Q: What does r²SCAN+rVV10 give for Mg₂Pt₉Ni (P4/mmm)?
A: The density of states within about 0.4 eV of the Fermi energy is 0.916 states/eV per atom.

Q: What does PBEsol give for W₆CoPtNi₄ (Amm2) ((100) biaxial strain, ε = -4.5%)?
A: The density of states within about 0.4 eV of the Fermi energy is 0.843 states/eV per atom, the strain energy is 111.5 meV/atom and the ⟨σ_∥⟩ (tension positive) is -28.96 GPa.

Q: What does r2SCAN give for MnFePtCo (Imm2) (-2.4% strain applied along the [100] axis)?
A: The density of states within about 0.4 eV of the Fermi energy is 0.927 states/eV per atom and the maximum site-projected spin moment is 3.368 Bohr magnetons.

Q: What does PBEsol give for MnCo₂Pt₈ (C2/m)?
A: The density of states within about 0.4 eV of the Fermi energy is 1.148 states/eV per atom, the spin polarization near E_F is -16.41 % and the maximum site-projected spin moment is 3.537 Bohr magnetons.

Task: estimate the v2-sregTM result for Zr₅GaSn₂ (I4/mcm).
Answer: density of states within about 0.4 eV of the Fermi energy 0.951 states/eV per atom

Q: What does PBEsol give for HfNbMo₂N₄ (P3m1)?
A: The density of states within about 0.4 eV of the Fermi energy is 0.484 states/eV per atom.

Q: What does r²SCAN+D3(BJ)-ATM give for C₆H₁₂AgN₂O₈ (P-1) ((001) biaxial strain, ε = +2.4%)?
A: The density of states within about 0.4 eV of the Fermi energy is 0.097 states/eV per atom.

Q: What does HSE06 give for TaIr₃O₈ (R-3)?
A: The density of states within about 0.4 eV of the Fermi energy is 0.294 states/eV per atom.

Q: What does HSE06 give for MgIn₂AlSn₂ (Ibam) (remark: doubtful)?
A: The density of states within about 0.4 eV of the Fermi energy is 0.279 states/eV per atom.

Q: What does SG4 give for HfMo6P4 (P-6m2) (at 6 GPa)?
A: The density of states within about 0.4 eV of the Fermi energy is 0.652 states/eV per atom.

Q: What does HSE06 give for In₂GaAs₃ (C2/m) ((001) biaxial strain, ε = +1%)?
A: The density of states within about 0.4 eV of the Fermi energy is 0.257 states/eV per atom.

Task: estimate the HSE03 result for Zr₄Mn₂Ir₄NiPtAl₄ (I-42m).
Answer: density of states within about 0.4 eV of the Fermi energy 0.262 states/eV per atom